Computed values

compound, symmetry, case, functional, remark, result
ZrTiO4, I-4m2, "neutral O vacancy (next to 2 Ti and 1 Zr), under -1% of biaxial strain in the (001) plane, 30-atom cell, from the pure elements", DFT-PBEsol, -, formation energy 5.31 eV
Ta2PdS6, "C2/m, no. 12", -, DFT (LDA), doubtful: it includes the strain energy of another functional's geometry, formation energy -1.10 eV per atom
(100) ordered Hf0.5Ti0.5O2 surface, "P-42_1m, no. 113", 4.7 Å film, DFT-PBE, doubtful: it includes the strain energy of another functional's geometry, surface energy 0.91 J/m²
ordered BiSbTe0.5Se2.5, "Pm, no. 6", -, PBE+D3(BJ), doubtful: the gap is so narrow that the bands may be crossed or inverted, calculated band gap 0.11 eV
ordered Cd0.25Hg0.25Zn0.5S, "Cm, no. 8", -, DFT-PBEsol, -, transverse speed of sound in a polycrystal 2.047 km/s; elastic Debye temperature 244.4 K
IrCoSi2, "P2_1, no. 4", -, PET-OMat-S (machine-learned potential), -, volume 12.3 Å³ per atom
Ga3Al5As8, Cm, -, TPSS, doubtful: it includes the strain energy of another functional's geometry, formation energy -0.43 eV per atom
ordered Hf0.5Zr0.5S2, -, ultrathin sheet, DFT-PBE, -, calculated band gap 1.09 eV